crystal; space group; method; result
DyTiGe; P4/nmm; r2SCAN meta-GGA; "elastic constant (C11) 149 GPa; elastic constant (C12) 84.8 GPa; elastic constant (C13) 47.1 GPa; elastic constant (C33) 182 GPa; elastic constant (C44) 59.3 GPa; elastic constant (C66) 97.5 GPa"
Ca2Au2In3Al; Cm; r2SCAN meta-GGA; "elastic constant (C44) 57.2 GPa; elastic constant (C55) 44.2 GPa; elastic constant (C66) 31.0 GPa; elastic constant (C15) -1.6 GPa; elastic constant (C25) 1.7 GPa; elastic constant (C35) 1.2 GPa"